compound; symmetry; case; expt.; theory; remark; result
ZnNi14Ta; P4/mmm, no. 123; -; -; r2SCAN; -; "average DOS within approximately ±0.4 eV of the Fermi level 0.974 states/eV per atom; spin polarisation near the Fermi level -66.24 %; maximum local spin moment 0.942 Bohr magnetons"
AlCoFe7Nb3; P3m1, no. 156; neutral Nb vacancy (next to 3 Al, 3 Co, 9 Fe and 1 Nb), 36-atom cell; -; PBEsol; not the ground state; "average DOS within approximately ±0.4 eV of the Fermi level 1.199 states/eV per atom; spin polarisation near the Fermi level -3.04 %; total magnetic moment per cell 19 Bohr magnetons; maximum local spin moment 1.295 Bohr magnetons"
Ti4H3F5; P-43m, no. 215; -; -; PBEsol; -; mean atomic volume 9.5 Å³ per atom
Bi2MnZr6; P-62m, no. 189; -; -; r2SCAN; -; total magnetic moment per atom 0.36 μB/atom
Hf6CN5(100) slab; C2/m, no. 12; 13.5 Å film; -; PBEsol; -; vacuum work function 2.24 eV
Zn3MgSi2O8; Imm2, no. 44; -; -; r2SCAN+D4; -; "calculated largest gap near EF 3.025 eV; calculated energy gap between occupied and unoccupied states 3.025 eV"
SrCa2MgAu4; R-3m; (10-10) surface, 7.2 Å film; -; PET-OMAD-S (machine-learned potential); -; surface formation energy 0.69 J/m^2
IrKF6(11-20) slab; R-3m, no. 166; 7.6 Å film; -; HSE06; -; E_vac − E_CBM 6.64 eV
Pd5Sc4Ca(110) slab; P4/mmm, no. 123; 7.0 Å film; -; PBEsol; -; vacuum work function 3.53 eV
Mn2Y3Ge7; P2/m, no. 10; -; -; HSE06; -; average DOS within approximately ±0.4 eV of the Fermi level 0.434 states/eV per atom
ZnAu8Hf2; Immm, no. 71; -; -; PET-OMat-S (machine-learned potential); -; mean atomic volume 18.4 Å³ per atom
Sc2RhPd; P4/mmm; (110) surface, 9.0 Å film; -; HSE06; -; average DOS within approximately ±0.2 eV of the Fermi level 0.576 states/eV per atom
AlInSc6N8; P-42m, no. 111; neutral Sc vacancy (site 2 of 3), 32-atom cell; -; mBEEF; -; "total magnetic moment per cell 1 Bohr magnetons; maximum local spin moment 0.170 Bohr magnetons"
VTaGe; P-62m, no. 189; -; -; mBEEF; -; E_f -0.42 eV per atom
Al2Au2Zr(100) slab; P4/nmm, no. 129; 6.1 Å film; -; HISS; -; average DOS within approximately ±0.2 eV of the Fermi level 0.461 states/eV per atom
ramsdellite TiO2; Pnma, no. 62; Ni atom occupying a Ti lattice site, 1 in 8; TiO2 (TiO2(B)): band gap = 3.0 eV (n-type); r2SCAN; -; "calculated largest gap near EF 1.411 eV; calculated energy gap between occupied and unoccupied states 1.411 eV"
CsO3(010) slab; P2_1/c, no. 14; 9.0 Å film; -; PBEsol; doubtful: the cell's symmetry or starting geometry may have kept it from a lower structure; average DOS within approximately ±0.2 eV of the Fermi level 0.667 states/eV per atom
AgRb2Br3; Pnma, no. 62; -; -; PBE0; -; "calculated largest gap near EF 4.757 eV; calculated energy gap between occupied and unoccupied states 4.757 eV"
Pd8MgCa3; P1, no. 1; neutral Ca vacancy (next to 4 Ca and 12 Pd), 36-atom cell, from the pure elements; -; MS0; doubtful: it includes the strain energy of another functional's geometry; ΔEf 2.40 eV
Rh5Cr(10-10) slab; P-62m, no. 189; 4.0 Å film; -; MACE-MPA-0 (machine-learned potential); -; surface formation energy 2.38 J/m^2
In2NP; Pmm2; neutral In vacancy (next to 4 P), 24-atom cell; -; PBEsol; doubtful; "total magnetic moment per cell 0.170 Bohr magnetons; maximum local spin moment 0.022 Bohr magnetons"
NbNiAl2; I-4m2; -; -; HSE12; -; average DOS within approximately ±0.4 eV of the Fermi level 0.566 states/eV per atom
NaSnBr3; Cmc21; -; -; rVV10; -; mean atomic volume 32.1 Å³ per atom
FrScSe2; P63/mmc; (11-20) surface, 6.0 Å film; -; PBEsol; -; E_vac − E_CBM 2.67 eV
Co6Nb5Ta2(10-11) slab; R-3m, no. 166; 12.6 Å film; -; PBEsol; -; vacuum work function 4.32 eV
TaZrHf2Si2; Fmm2, no. 42; Nb atom occupying a Hf lattice site, 1 in 12; -; r2SCAN; -; energy of substitution 0.29 eV
Cu2La2P3; P-1, no. 2; C atom occupying a P lattice site (8-fold site), 1 in 12; -; r2SCAN+SOC; doubtful: it includes the strain energy of another functional's geometry; energy of substitution 3.31 eV
AlCo7; Fm-3m, no. 225; neutral Al antisite on the Co site (next to 12 Co), 32-atom cell; -; HISS; doubtful: the cells may be in different spin or electronic states, so their differences needn't come from the stated change; "average DOS within approximately ±0.4 eV of the Fermi level 0.200 states/eV per atom; spin polarisation near the Fermi level 16.93 %; total magnetic moment per cell 44 Bohr magnetons; maximum local spin moment 1.847 Bohr magnetons"
AlPtTa; F-43m, no. 216; neutral Pt antisite on the Ta site, 24-atom cell, from the pure elements; -; LDA; doubtful: it includes the strain energy of another functional's geometry; ΔEf 2.45 eV
AlZn2CaSi(100) slab; I-4m2, no. 119; 10.0 Å film; -; rev-vdW-DF2; -; average DOS within approximately ±0.2 eV of the Fermi level 0.389 states/eV per atom
YLa2Mg(110) slab; P4mm, no. 99; 5.2 Å film; -; HSE06; -; calculated bandgap energy 0.00 eV
InZr5N4; C2/m; -; -; BEEF-vdW; -; mean atomic volume 15.0 Å³ per atom